| formula | symmetry | system | measured | method | result |
|---|---|---|---|---|---|
| triclinic ordered CoPTe0.625Se0.375 | P1 | -2% biaxial strain parallel to (001) | - | TPSSh | calculated smallest direct gap 1.203 eV |
| cubic Cu3Al | Pm-3m | with the lattice vectors of Ni3Al | unstrained Cu3Al (bcc, Im-3m): Young's modulus = 81.4 GPa (polycrystal, 873 K) | PBEsol | density of states within about 0.2 eV of the Fermi level 0.279 states/eV per atom; mean Fermi velocity 10.85 10⁵ m/s; shear modulus (Hill average) 73.45 GPa; Young's modulus (Hill average) 199.3 GPa; elastic constant C11 269.0 GPa; elastic constant C12 213.1 GPa |
| InAl4N2As3 | I-4m2 | - | - | r²SCAN | elastic constant C33 118.4 GPa; elastic constant C44 54.98 GPa; Poisson's ratio (Hill average) 0.301; Vickers hardness (empirical estimate) 6.922 GPa; longitudinal speed of sound in a polycrystal 6.008 km/s; transverse speed of sound in a polycrystal 3.204 km/s |
| rhombohedral PtNi2In4 | R-3m | [0001] axis strained uniaxially by +1.5% | - | mBEEF | density of states within about 0.2 eV of the Fermi level 0.518 states/eV per atom |
| SrNiO3 | P63mc | -2.25% biaxial strain in the (11-20) plane, other dimensions held | - | r²SCAN | calculated band gap 1.58 eV |
| trigonal SrNiSO6 | P312 | - | - | HSE06 | volume 11.3 Å³ per atom |
| Ta4Pd | I4/m | - | - | BEEF-vdW | calculated band gap 0.00 eV |
| rhombohedral AgNCO | R3m | with the lattice vectors of NaNCO | - | HSE06 | calculated smallest direct gap 3.369 eV; hole mass (harmonic mean over directions) 1.100 m_e |